First-principles data

r2SCAN+rVV10 run on tetragonal Bi2OS2 (space group No. 129) finished: lattice thermal conductivity along the a axis at 300 K from the Boltzmann transport equation with r2SCAN = 3.89 W/mK, lattice contribution to the thermal conductivity along b at 300 K (Boltzmann transport, r2SCAN meta-GGA) = 3.89 W/mK, c-axis lattice thermal conductivity at 300 K from the Boltzmann transport equation with r2SCAN = 0.94 W/mK, phonon MFP at 50% of cumulative κL at 300 K from the Boltzmann transport equation with r2SCAN = 9.6 nm, isotope-pure κph at T = 300 K, averaged over directions (BTE, r2SCAN) = 2.91 W/mK, r2SCAN BTE 4ph share of heat-carrying phonon scattering at T = 300 K = 10.0 %
DFT-r2SCAN run on Gd5C2Cl9 (space group P21/c) finished: shear modulus G = 11 GPa, Young's modulus E = 28 GPa